| crystal | space group | system | functional | remark | result |
|---|---|---|---|---|---|
| ordered SnW0.5Mo0.5Se4 | P3m1 | [0001]–[1-100] shear strain: +6.75% | DFT (LDA) | - | electronic DOS in a window of about ±0.4 eV centered on the Fermi energy 0.292 states/eV per atom |
| Co6FeGa4Mn | I4/mmm | - | DFT (r2SCAN) | doubtful | electronic DOS in a window of about ±0.4 eV centered on the Fermi energy 0.370 states/eV per atom; spin polarisation near the Fermi level 11.97 %; maximum atom-resolved spin moment 3.286 μB |
| C12H8N2Te4 | P-1 | at 2 GPa | DFT (LDA) | - | electronic DOS in a window of about ±0.4 eV centered on the Fermi energy 0.092 states/eV per atom |
| Ge2HfRu4Si2Zr2 | Immm | in the unit cell of HfZr2Ni4Ge2Si2 | SOGGA | - | electronic DOS in a window of about ±0.4 eV centered on the Fermi energy 0.533 states/eV per atom |
| S6V5 | P-31c | - | DFT-PBEsol | - | electronic DOS in a window of about ±0.4 eV centered on the Fermi energy 0.656 states/eV per atom |
| FeGaMo | Imm2 | parallel spin configuration | WC | - | electronic DOS in a window of about ±0.4 eV centered on the Fermi energy 0.731 states/eV per atom; maximum atom-resolved spin moment 0.000 μB |
| Co5Mo2Ni4W | Pmm2 | - | vdW-DF-C09 | - | electronic DOS in a window of about ±0.4 eV centered on the Fermi energy 1.141 states/eV per atom |
| Fe9Hf2Sc | R-3m | -1.5% uniaxial strain parallel to [0001] | DFT (r2SCAN) | - | electronic DOS in a window of about ±0.4 eV centered on the Fermi energy 0.562 states/eV per atom; spin polarisation near the Fermi level -7.02 %; maximum atom-resolved spin moment 2.456 μB |
| ordered LaCuAs0.75P0.25 | Imm2 | - | mTASK | - | electronic DOS in a window of about ±0.4 eV centered on the Fermi energy 0.512 states/eV per atom |
| CrPd5Te | P4/mmm | - | TM | - | electronic DOS in a window of about ±0.4 eV centered on the Fermi energy 0.776 states/eV per atom; maximum atom-resolved spin moment 3.429 μB |
| PbSi5 | Fmm2 | -2% uniaxial strain parallel to [100] | AM05 | - | electronic DOS in a window of about ±0.4 eV centered on the Fermi energy 0.147 states/eV per atom |
| MgPd2Si2 | Cmcm | - | r²SCAN-L | - | electronic DOS in a window of about ±0.4 eV centered on the Fermi energy 0.300 states/eV per atom |
| ordered IrCoSi0.75Ge0.25 | Pm | - | N12 | - | electronic DOS in a window of about ±0.4 eV centered on the Fermi energy 0.835 states/eV per atom; spin polarisation near the Fermi level -11.22 %; maximum atom-resolved spin moment 0.667 μB |
| B2CU | R-3m | - | DFT-PBEsol | - | electronic DOS in a window of about ±0.4 eV centered on the Fermi energy 0.950 states/eV per atom; spin polarisation near the Fermi level 29.02 %; maximum atom-resolved spin moment 1.412 μB |
| Cd8Cu3Ir | Pm-3m | - | DFT-PBEsol | - | electronic DOS in a window of about ±0.4 eV centered on the Fermi energy 0.396 states/eV per atom |
| ordered Hf0.25Zr0.75S0.25Te1.75 | P3m1 | - | r²SCAN+rVV10 | - | electronic DOS in a window of about ±0.4 eV centered on the Fermi energy 0.257 states/eV per atom |
| AgPtSr6 | R-3 | - | DFT (r2SCAN) | - | electronic DOS in a window of about ±0.4 eV centered on the Fermi energy 0.745 states/eV per atom |
| GeNiZr4 | P4/mcc | 6 GPa | DFT-PBEsol | - | electronic DOS in a window of about ±0.4 eV centered on the Fermi energy 0.987 states/eV per atom |
| ordered Pt3Al0.5In0.5 | P4/mmm | ordered, space group P4/mmm, 67% unlike pairs | DFT-PBEsol | - | electronic DOS in a window of about ±0.4 eV centered on the Fermi energy 0.631 states/eV per atom; ΔE vs. Fm-3m order -12.27 meV per atom |
| Al4C6Nb3 | R-3m | - | OFR2 | - | electronic DOS in a window of about ±0.4 eV centered on the Fermi energy 0.257 states/eV per atom |
| Cd6HgS3Se4 | R3m | - | vdW-DF | doubtful | electronic DOS in a window of about ±0.4 eV centered on the Fermi energy 0.292 states/eV per atom |
| Cu9Se8 | Fm-3m | - | hybrid DFT (HSE06) | - | electronic DOS in a window of about ±0.4 eV centered on the Fermi energy 0.620 states/eV per atom |
| NbPdSi | Pnma | +1% uniaxial strain parallel to [100] | hybrid DFT (HSE06) | - | electronic DOS in a window of about ±0.4 eV centered on the Fermi energy 0.418 states/eV per atom; elastic strain energy 0.857 meV per atom; σ_uniaxial (tensile > 0) 1.867 GPa |
| C14 TaCo2 | P63/mmc | +0.5% biaxial strain in the (0001) plane | DFT-PBEsol | - | electronic DOS in a window of about ±0.4 eV centered on the Fermi energy 1.438 states/eV per atom; elastic strain energy 0.998 meV per atom; avg. in-plane stress (+ = tension) 2.591 GPa |